{"formula": "Fe2Pb2MgS5", "sg": "R3m", "xc": "DFT-PBEsol", "heat of formation [eV/atom]": -0.47}
{"formula": "Zr2TiS3H3I3", "sg": "Cm", "xc": "optPBE-vdW", "heat of formation [eV/atom]": -1.11}